Calculated properties

DFT-r2SCAN predicts that SrCu2Sb2 (space group P4/nmm) has an average energy of a set of vacancies of 0.44 eV. DFT-r2SCAN predicts that HoTcAl (space group Imma) has an average energy of a set of vacancies of 2.21 eV. DFT-r2SCAN predicts that Zr2W3Si4 (space group Pnma) has an average energy of a set of vacancies of 1.11 eV. DFT-r2SCAN gives La2Cu2In (space group P4/mbm) an average energy of a set of vacancies of 1.38 eV. DFT-r2SCAN gives Zr2Zn2Al (space group Cmmm) an average energy of a set of vacancies of 2.08 eV. DFT-r2SCAN gives BaGe6 (space group Cmcm) an average energy of a set of vacancies of 0.42 eV. DFT-r2SCAN predicts that FeZn7 (space group Fm-3m) has an average energy of a set of vacancies of -0.09 eV. r2SCAN+rVV10 gives SrPtIn2 (space group Cmcm) an average energy of a set of vacancies of 1.32 eV. DFT-r2SCAN predicts that B2 ScAg (space group Pm-3m) has an average energy of a set of vacancies of 1.46 eV. DFT-r2SCAN gives ScNi3Ga2 (space group P63/mmc) an average energy of a set of vacancies of 1.36 eV. DFT-r2SCAN gives Zr2Ni3 (space group Cmcm) an average energy of a set of vacancies of 1.01 eV. DFT-r2SCAN predicts that BaMg3Pb9 (space group C2/m) has an average energy of a set of vacancies of 0.35 eV.